Computed values

[r²SCAN + SOC] FrTlO [C2/m]: valence spin splitting = 0.00 meV, valence spin splitting coefficient α = 0.00 eV Å, conduction spin splitting = 0.00 meV, conduction spin splitting coefficient α = 0.00 eV Å
[r²SCAN + SOC] Na2HgIn2Br6 [C2/m]: valence spin splitting = 0.00 meV, valence spin splitting coefficient α = 0.00 eV Å, conduction spin splitting = 0.00 meV, conduction spin splitting coefficient α = 0.00 eV Å
[r²SCAN + SOC] MgCd3Br8 [R-3m]: valence spin splitting = 0.00 meV, valence spin splitting coefficient α = 0.00 eV Å, conduction spin splitting = 0.00 meV, conduction spin splitting coefficient α = 0.00 eV Å
[r²SCAN + SOC] C22H28I2N4Ni [P-1]: valence spin splitting = 0.00 meV, valence spin splitting coefficient α = 0.00 eV Å, conduction spin splitting = 0.00 meV, conduction spin splitting coefficient α = 0.00 eV Å
[r²SCAN + SOC] Y3Ga5ZrO14 [P321]: valence spin splitting = 3 meV, conduction spin splitting = 0.00 meV
[r²SCAN + SOC] C16H6Cl2N4 [P21/c]: valence spin splitting = 0.00 meV, valence spin splitting coefficient α = 0.00 eV Å, conduction spin splitting = 0.00 meV, conduction spin splitting coefficient α = 0.00 eV Å
[r²SCAN + SOC] Li2BaP2O7 [C2/c]: valence spin splitting = 0.00 meV, valence spin splitting coefficient α = 0.00 eV Å, conduction spin splitting = 0.00 meV, conduction spin splitting coefficient α = 0.00 eV Å
[r²SCAN + SOC] CsNa2SbO4 [I-42m]: valence spin splitting = 0.00 meV, conduction spin splitting = 0.00 meV
[r²SCAN + SOC] NbVO5 [P4/nmm]: valence spin splitting = 0.00 meV, valence spin splitting coefficient α = 0.00 eV Å, conduction spin splitting = 0.00 meV, conduction spin splitting coefficient α = 0.00 eV Å
[r²SCAN + SOC] Sn2TeSe3 [Pm]: valence spin splitting = 15 meV, valence spin splitting coefficient α = 0.64 eV Å, conduction spin splitting = 20 meV
[r²SCAN + SOC] CaBeO2 [P3_121]: valence spin splitting = 0.00 meV, conduction spin splitting = 0.00 meV
[r²SCAN + SOC] Sr4SiP4 [P-43n]: valence spin splitting = 0.00 meV, conduction spin splitting = 0.00 meV
[r²SCAN + SOC] C8H11N3O4 [P2_1]: valence spin splitting = 0.00 meV, conduction spin splitting = 0.00 meV
[r²SCAN + SOC] CsK2SbS4 [I-42m]: valence spin splitting = 0.00 meV, conduction spin splitting = 0.00 meV
[r²SCAN + SOC] Ra(AsF6)2 [P1]: valence spin splitting = 4 meV, conduction spin splitting = 0.00 meV
[r²SCAN + SOC] CsP [P212121]: valence spin splitting = 0.00 meV, valence spin splitting coefficient α = 0.07 eV Å, conduction spin splitting = 0.00 meV